DFT results

Within r2SCAN meta-GGA, tetragonal BaFe₂As₂ in I4/mmm is found to have a density of states within about 0.4 eV of the Fermi energy of 0.740 states/eV per atom.
cubic ZrC was studied in MACE-MPA-0 (machine-learned potential), where its bulk modulus K equals 277 GPa. Experimentally, it has a bulk modulus of 220 GPa (single crystal, 298 K).
Within DFT (PBE), wurtzite CdS (+0.75% biaxial strain in the (0001) plane) is found to have a calculated max. energy gap near E_F of 1.069 eV and a calculated energy separation between the highest filled and lowest empty states of 1.069 eV. Experimentally, unstrained CdS (greenockite, P63mc) has a band gap of 2.4 eV.
Within PET-OMat-S (machine-learned potential), PtPd3Si4 in Cmc21 is found to have a bulk modulus K of 151 GPa.